Calculated properties

According to transition-state theory on rev-vdW-DF2//r²SCAN+rVV10, the reaction O-H* + Mo(cht)(CO)3 → O-Mo(CO)3(cht·H)* (Mo(cht)(CO)3 = tricarbonyl(cycloheptatriene)molybdenum) on amorphous TiO2 with 4.1 OH per nm² (1.46 nm² cell, gas at 10 Pa) (remark: this method missed its lab check on sticking probabilities; one patch of a glass that a learned potential made; the product can fall back, so it assumes a further step that takes 1 s) has a lg(r_net / s⁻¹) per site, competing pathways excluded, T = 150 °C of -7.3, a lg(r_net / s⁻¹) per site, competing pathways excluded, T = 250 °C of -8.9, a lg(r_net / s⁻¹) per site, competing pathways excluded, T = 350 °C of -9.9 and a lg(r_net / s⁻¹) per site, competing pathways excluded, T = 450 °C of -10.6.

According to r²SCAN ΔSCF, a defect pair of aluminum-site boron and hydrogen at an interstitial site in 2H-aluminum nitride (charge -1, atom: B with 1 H at 1.22 Å and 3 N at 1.63 to 1.64 Å, part of the defect) (remark: such values missed their lab check, which had only other elements) has a B 1s XPS chemical shift vs. B on the Al site (q = 0) of -1.41 eV, a B 1s initial-state CLS vs. B_Al (q = 0) of -1.37 eV and a final-state relaxation contribution to the B 1s BE shift (reference: B on the Al sublattice at charge 0) of -0.04 eV.

According to r²SCAN, a defect pair of zinc-site sodium and hydrogen at an interstitial site in wurtzite zinc oxide (lowest formation energy configuration for each q) (remark: not checked against measurements) has a lowest principal elastic dipole moment at charge 0 (positive sign: defect expands the lattice) of 8.1 eV, an intermediate eigenvalue of the elastic dipole tensor in charge state 0 (positive for lattice expansion) of 8.4 eV and a maximum eigenvalue of the elastic dipole tensor Pij for q = 0 (positive = expansive) of 8.9 eV.

At the RPBE-D3//r²SCAN+rVV10 level, RuCp2 adsorbed on Si0.5Ge0.5(100)-(2×1), with one Cl on each dimer atom (adsorbed as the whole molecule, 0.82 per square nanometre) (remark: not checked against measurements; the gap nearly closes, so it's sensitive to the cell and method; one random arrangement of the alloy) shows an adsorption energy (negative if bound) of -0.49 eV.